First-principles data

crystal & system & method & remark & result \\
\hline
reaction Ru(EtCp)(dmpd)* → Ru(CH3C(CH)CHC(CH2)CH3)(EtCp)* + H* on Ru(10-15) precovered with 5.9 O per nm² & 1.69 nm² cell, dmpd: 2,4-dimethylpentadienyl & harmonic transition-state theory on r2SCAN+rVV10//rev-vdW-DF2 & the same calculation in rev-vdW-DF2 missed its lab check on clean surfaces' barriers; the layer rearranges into a higher form than its reference, and a lower one may exist; the search may have missed a lower arrangement of the layer; may be too fast, as any rise to the separated fragments isn't counted & log10 of the forward rate constant in s⁻¹ (200 °C) 8.3; log10 of the forward rate constant in s⁻¹ (300 °C) 9.1; log10 of the forward rate constant in s⁻¹ (400 °C) 9.8; log10 of the reaction probability per collision from the gas (300 °C, if the layer doesn't block it) 0.0 \\
reaction Ir(acac)* + O* → Ir(CH3C(O)CHC(CH2)O)* + OH* on Ir(100) & acac: acetylacetonate & harmonic transition-state theory on rev-vdW-DF2 & this method missed its lab check on barriers & log10 of the forward rate constant in s⁻¹ (200 °C, per site at unit coverages) 3.6; log10 of the forward rate constant in s⁻¹ (300 °C, per site at unit coverages) 5.1; log10 of the forward rate constant in s⁻¹ (400 °C, per site at unit coverages) 6.2; log10 of the backward rate constant in s⁻¹ (300 °C, per site at unit coverages) 0.8 \\
breakdown of Al(CH3)3* into Al(CH3)2* and CH3* on an Mo(110) surface carrying a preadsorbed Cl layer of 8.0 atoms per nm² & slab cell with a surface area of 1.12 nm² & harmonic transition-state theory on r2SCAN+rVV10//rev-vdW-DF2 & the same calculation in rev-vdW-DF2 missed its lab check on clean surfaces' barriers; the saddle has no imaginary mode on a rigid slab; the layer rearranges into a higher form than its reference, and a lower one may exist; may be too fast, as any rise to the separated fragments isn't counted & log10 of the forward rate constant in s⁻¹ (200 °C) -0.3; log10 of the forward rate constant in s⁻¹ (300 °C) 1.3; log10 of the forward rate constant in s⁻¹ (400 °C) 2.4; log10 of the reaction probability per collision from the gas (300 °C, if the layer doesn't block it) -10.6 \\
reaction Rh(MeCp)(chd)* + O* → Rh(MeCp)* + cyclo[CH(O)CHCH2CH2CHCH]* on Rh(100) & chd: 1,3-cyclohexadiene & harmonic transition-state theory on optB88-vdW//rev-vdW-DF2 & the same calculation in rev-vdW-DF2 missed its lab check on barriers; an adsorbed state has a lower form, perhaps behind a barrier; the path may rise further; only an estimate, as no saddle converged & log10 of the forward rate constant in s⁻¹ (200 °C, per site at unit coverages) 5.7; log10 of the forward rate constant in s⁻¹ (300 °C, per site at unit coverages) 6.7; log10 of the forward rate constant in s⁻¹ (400 °C, per site at unit coverages) 7.4 \\
reaction Ru(acac)2(CO)2* → Ru(acac)(CO)2* + acac* on Al-terminated RuAl(100) precovered with 11.2 H per nm² & 1.61 nm² cell, acac: acetylacetonate & harmonic transition-state theory on RPBE//rev-vdW-DF2 & the saddle is mainly another motion than the bond's breaking; may be too fast, as any rise to the separated fragments isn't counted & log10 of the forward rate constant in s⁻¹ (200 °C) 8.2; log10 of the forward rate constant in s⁻¹ (300 °C) 9.0; log10 of the forward rate constant in s⁻¹ (400 °C) 9.7 \\
*Hf(NH)Cl2 → *Hf(NH)Cl + *Cl on the Hf/N-terminated HfN(100) facet & - & harmonic transition-state theory on optB88-vdW//rev-vdW-DF2 & the same calculation in rev-vdW-DF2 missed its lab check on barriers & log10 of the forward rate constant in s⁻¹ (200 °C) 8.0; log10 of the forward rate constant in s⁻¹ (300 °C) 8.8; log10 of the forward rate constant in s⁻¹ (400 °C) 9.4; log10 of the backward rate constant in s⁻¹ (300 °C, per site at unit coverages) 7.4 \\
the reaction W(CH3)6* + H* → W(CH3)5* + CH4* on Si-terminated tetragonal WSi2(112) precovered with 7.2 H per nm² & 1.24 nm² cell & harmonic transition-state theory on RPBE//rev-vdW-DF2 & the layer rearranges into a higher form than its reference, and a lower one may exist; may be too fast, as any rise to the separated fragments isn't counted & log10 of the forward rate constant in s⁻¹ (200 °C, per site at unit coverages) 5.6; log10 of the forward rate constant in s⁻¹ (300 °C, per site at unit coverages) 6.8; log10 of the forward rate constant in s⁻¹ (400 °C, per site at unit coverages) 7.6 \\
Cl abstraction by adsorbed Al(N(CH3)2)3 from CuCl* to form Al(N(CH3)2)3Cl* and Cu* over θ phase CuAl2(101) terminated by Al and Cu & - & harmonic transition-state theory on RPBE//rev-vdW-DF2 & the surface itself rearranges & log10 of the forward rate constant in s⁻¹ (200 °C, per site at unit coverages) -1.8; log10 of the forward rate constant in s⁻¹ (300 °C, per site at unit coverages) 0.6; log10 of the forward rate constant in s⁻¹ (400 °C, per site at unit coverages) 2.3; log10 of the backward rate constant in s⁻¹ (300 °C, per site at unit coverages) 4.3 \\
the reaction Al(acac)Cl2* → AlCl2* + acac* on Al/Cu-terminated η2-CuAl(001) (axes b < c < a) & acac: acetylacetonate & harmonic transition-state theory on RPBE//rev-vdW-DF2 & the saddle has no imaginary mode on a rigid slab; the barrier may be too low, as DFT didn't follow the whole path & log10 of the forward rate constant in s⁻¹ (200 °C) -1.2; log10 of the forward rate constant in s⁻¹ (300 °C) 1.4; log10 of the forward rate constant in s⁻¹ (400 °C) 3.2; log10 of the backward rate constant in s⁻¹ (300 °C, per site at unit coverages) 2.9; log10 of the reaction probability per collision from the gas (300 °C) -14.1 \\